r²SCAN run on orthorhombic TiSi2 (Fddd), migration of the vanadium interstitial, lattice parameters a < b < c finished: Bader charge on V at the saddle point = 0.46 e, magnetic moment of V at the transition state = 0.37 μ_B, V_rel (saddle point) = 20.4 Å³, shortest V-Si interatomic distance at the saddle point = 2.29 Å, shortest V-Ti interatomic distance at the saddle point = 2.36 Å
r²SCAN run on cubic Mo3Si (Pm-3n), vanadium interstitial defect finished: V Bader charge = 0.47 e, local magnetic moment on V = 0 μ_B, relaxation volume ΔV_rel = 20.1 Å³, minimum V-Mo distance = 2.23 Å, minimum V-Si distance = 2.29 Å
r²SCAN run on hexagonal TaN (P-6m2), vanadium-for-tantalum substitution finished: V Bader charge = 1.26 e, local magnetic moment on V = 0 μ_B, relaxation volume ΔV_rel = -3.9 Å³, minimum V-N distance = 2.21 Å, minimum V-Ta distance = 2.85 Å
r²SCAN run on cubic WN (Pm-3m), vanadium interstitial defect finished: V Bader charge = 1.57 e, local magnetic moment on V = 1.35 μ_B, relaxation volume ΔV_rel = 6.6 Å³, minimum V-N distance = 2.07 Å
r²SCAN run on substitutional V on the Ru site in amorphous Ru70Ta30, average over sites (remark: a learned potential made the glass) finished: net Bader charge of V = 0.94 e, Bader atomic volume of V = 9.8 Å³, magnetic moment of V = 0 μ_B, nearest-neighbour distance from V = 2.39 Å
r²SCAN run on cubic AuAl2 (Fm-3m), vanadium diffusing by the vacancy mechanism, Al-site substitutional–vacancy pair, vacancy also on the Al site finished: Bader charge on V at the saddle point = 0.83 e, magnetic moment of V at the transition state = 2.33 μ_B, V_rel (saddle point) = -0.1 Å³, shortest V-Al interatomic distance at the saddle point = 2.67 Å, shortest V-Au interatomic distance at the saddle point = 2.86 Å
r²SCAN run on tetragonal MoSi2 (I4/mmm), cleavage along a (001) plane doped with V at Mo sites, C11b structure, 2.44 V per nm² or 1 per 4 primitive cells of the plane, neutral cell, cut between atomic planes 1.33 Å apart, with Si outermost on both sides, with V in the crystal before cleaving finished: V Bader charge = 0.82 e, minimum V-Si distance = 2.579 Å, dilation normal to the plane of the sheet = -0.01 Å
r²SCAN run on hexagonal MoP (P-6m2), vanadium diffusing by the vacancy mechanism, Mo-site substitutional–vacancy pair, vacancy also on the Mo site finished: QTAIM charge of V in the ground-state configuration = 1.16 e, μ(V) in the lowest-energy state = 0 μ_B, relaxation volume in the lowest-energy state = -5.0 Å³, shortest V–P interatomic distance in the most stable configuration = 2.41 Å